Calculated properties

tetragonal MnNi$_4$Be$_2$Ga in P4/mmm by LDA → E$_{FM}$ − E$_{min}$ (minimum over collinear and non-collinear orders) 405 meV per magnetic atom
cubic KCu$_3$Mg$_2$Ru$_2$O$_{12}$ in Pn$\bar{3}$ by r2SCAN+U → E$_{FM}$ − E$_{min}$ (minimum over collinear and non-collinear orders) 62 meV per magnetic atom
orthorhombic TcMn$_4$OsZn$_2$C in Pmmm by r2SCAN → E$_{FM}$ − E$_{min}$ (minimum over collinear and non-collinear orders) 0.0 meV per magnetic atom